DFT results

When Co(acac)2 adsorbed on Al/Co-terminated CoAl(110) precovered with 5.0 CH3 per nm² (1.6 nm² cell, acac: acetylacetonate) is calculated with optB88-vdW//rev-vdW-DF2 (remark: the same calculation in rev-vdW-DF2 missed its lab check on clean surfaces; it binds differently on the clean surface), the change in adsorption energy relative to the clean surface (positive = weaker binding) is 1.22 eV.

When the gas-phase reaction MoBr4 + SiH4 → MoHBr3 + SiH3Br is calculated with transition-state theory on ωB97M(2)//PBE0-D3(BJ) (remark: not checked against measurements; oxidative addition wasn't searched), the lg(k′/s⁻¹) at 200 °C and 100 Pa coreactant partial pressure, pseudo-first-order is -7.6, the lg(k′/s⁻¹) at 300 °C and 100 Pa coreactant partial pressure, pseudo-first-order is -5.6 and the lg(k′/s⁻¹) at 400 °C and 100 Pa coreactant partial pressure, pseudo-first-order is -4.2.

We ran r2SCAN+rVV10//rev-vdW-DF2 on adsorbed MoCl5 on Si-terminated tetragonal MoSi2(112) (remark: the same calculation in rev-vdW-DF2 missed its lab check on binding energies; some starts fell apart, so it may be short-lived) and found that its adsorption free energy in the harmonic approximation at 200 °C and 10 Pa is -2.29 eV, its adsorption free energy in the harmonic approximation at 300 °C and 10 Pa is -2.00 eV and its adsorption free energy in the harmonic approximation at 400 °C and 10 Pa is -1.71 eV.

When CNH2 adsorbed on the Ni (111) facet is calculated with rev-vdW-DF2, the q_ads (Bader) is -0.18 e, the ΔΦ upon adsorption (1 adsorbate per 0.85 nm²) is -1.05 eV and the upper end of the adsorbate's harmonic vibrational spectrum is 3525 cm^-1.